We ran DFT-PBEsol on the (100) face of β-AgAlO2 (10.7 Å film) and found that its ionization potential (IP) is 5.44 eV. We ran DFT-PBEsol on the (001) surface of BeTlBr3 in C2/m (10.8 Å film) and found that its ionization potential (IP) is 6.55 eV.